{"formula": "Ag12Ga3Sn", "sg": "P4/mmm", "case": "Si substituting for Ga (site 2 of 2), 1 in 6", "xc": "r2SCAN", "remark": "doubtful: the k-mesh, or the interpolation on it, may be too coarse", "a [Å]": 4.122, "unit cell dimension c [Å]": 16.39}
{"formula": "Ag4Al7", "sg": "P1", "case": "neutral N interstitial (N_i), periodic cell with 33 atoms", "xc": "TASK", "mean density of states in a window of roughly ±0.4 eV centred on E_F [states/eV per atom]": 0.266}